- Si/Ti-terminated C54-TiSi2(131) with one Ti atom at 4.6 Å depth replaced by Hf, cell edges a₀ < b₀ < c₀: r²SCAN+rVV10 on rescaled rev-vdW-DF2 geometries (remark: the same calculation in rev-vdW-DF2 missed its lab check on pure metals) formation energy of substitutional Hf on the Ti site (referenced to the elemental solids) 0.35 eV
- vanadium in place of an tungsten atom in amorphous W39Si23N38, mean value over the sites sampled: r²SCAN (remark: not checked against measurements; a learned potential made the glass) energy of substitution with V and W chemical potentials taken from the bulk elements -1.32 eV
- substitutional Hf at the Co site 3.8 Å below the Co/Si-terminated CoSi2(110) surface, off-site relaxation of Hf: rev-vdW-DF2 (remark: this method missed its lab check on pure metals) E_sub (Hf from Hf(s), Co to FM Co(s)) 2.35 eV
- single palladium solute atom on a substitutional site 4.6 Å below the (100) surface of molybdenum: BEEF-vdW on rescaled rev-vdW-DF2 geometries (remark: the same calculation in rev-vdW-DF2 missed its lab check on pure metals) formation energy of substitutional Pd on the Mo site (referenced to the elemental solids) 0.89 eV
- TiN(100) with one Ti at 2.2 Å depth replaced by Rh: RPBE on rescaled rev-vdW-DF2 geometries (remark: the same calculation in rev-vdW-DF2 missed its lab check on pure metals) formation energy of substitutional Rh on the Ti site (referenced to the elemental solids) 5.11 eV, energy change on moving the impurity to this site from an equivalent site 4.2 Å below the surface -0.37 eV
- I substituting for one Al atom in the top layer of Al/Ru-terminated RuAl(110), off-site relaxation of I: RPBE on rescaled rev-vdW-DF2 geometries (remark: the same calculation in rev-vdW-DF2 missed its lab check on pure metals) reaction energy for substituting I for Al, consuming HI(g) and yielding ½ H2(g) and Al(s) 0.81 eV, energy change on moving the impurity to this site from an equivalent site 4.2 Å below the surface -2.93 eV
- one substitutional hydrogen atom on the molybdenum sublattice 0.1 Å beneath the Mo/Si-terminated (110) facet of tetragonal-phase MoSi2, H displaced to one side of the vacant site, energy includes forming the vacancy: r²SCAN+rVV10 on rescaled rev-vdW-DF2 geometries (remark: the same calculation in rev-vdW-DF2 missed its lab check on pure metals) substitutional formation energy of H on the Mo site relative to ½ H2(g) and bulk Mo 1.52 eV, energy change on moving the impurity to this site from an equivalent site 4.6 Å below the surface -3.09 eV
- Be atom occupying an Ta site in amorphous Ta50C25N25, mean value over the sites sampled: RPBE on r²SCAN geometries (remark: not checked against measurements; a learned potential made the glass) energy of substitution with Be and Ta chemical potentials taken from the bulk elements 1.11 eV
- substitutional Sb on the Ta site 0.9 Å below the N-terminated ε-TaN(10-11) surface, off-site relaxation of Sb: r²SCAN+rVV10 on rescaled rev-vdW-DF2 geometries (remark: the same calculation in rev-vdW-DF2 missed its lab check on pure metals; metastable, as a structure with a displaced host atom lies lower) substitution energy of Sb for Ta (Sb referenced to gas-phase SbH3 minus 3/2 H2, Ta to solid Ta) 1.23 eV, energy change on moving the impurity to this site from an equivalent site 3.3 Å below the surface -2.51 eV
- single palladium solute atom on a substitutional site 3.6 Å below the (100) surface of copper: BEEF-vdW on rescaled rev-vdW-DF2 geometries (remark: the same calculation in rev-vdW-DF2 missed its lab check on pure metals) formation energy of substitutional Pd on the Cu site (referenced to the elemental solids) -0.41 eV, energy change on moving the impurity to this site from an equivalent site 5.4 Å below the surface 0.01 eV
- Ta atom occupying an Ti site in amorphous Ti35Al15N50, mean value over the sites sampled: RPBE on r²SCAN geometries (remark: not checked against measurements; a learned potential made the glass) energy of substitution with Ta and Ti chemical potentials taken from the bulk elements 1.13 eV
- Ge on W's site in amorphous W4N, mean over sites: RPBE on r²SCAN geometries (remark: not checked against measurements; a learned potential made the glass) energy of substitution with Ge and W chemical potentials taken from the bulk elements 0.22 eV
- Zn atom occupying an Ni site in amorphous Ni60Nb40, mean value over the sites sampled: r²SCAN (remark: not checked against measurements; a learned potential made the glass; only 2 sites gave a value) energy of substitution with Zn and Ni chemical potentials taken from the bulk elements 0.38 eV
- one Nb dopant at a first-layer Al lattice site of the Al(111) slab: RPBE on rescaled rev-vdW-DF2 geometries (remark: the same calculation in rev-vdW-DF2 missed its lab check on pure metals) formation energy of substitutional Nb on the Al site (referenced to the elemental solids) -0.42 eV, energy change on moving the impurity to this site from an equivalent site 4.7 Å below the surface 0.73 eV
- ScSi(010) slab with one Ga atom substituted at the Si site 2.1 Å below its Sc-terminated surface, unit-cell axes c < a < b: BEEF-vdW on rescaled rev-vdW-DF2 geometries (remark: the same calculation in rev-vdW-DF2 missed its lab check on pure metals; run without spin, though it may be magnetic) substitution energy of Ga for Si (Ga referenced to gas-phase GaH3 minus 3/2 H2, Si to solid Si) -0.99 eV, energy change on moving the impurity to this site from an equivalent site 5.4 Å below the surface -0.10 eV
- one iodine atom incorporated on the titanium sublattice of TiSi at 5.1 Å below the Si/Ti-terminated (210) face, axes b < c < a: rev-vdW-DF2 (remark: this method missed its lab check on pure metals) reaction energy for substituting I for Ti, consuming HI(g) and yielding ½ H2(g) and Ti(s) 6.12 eV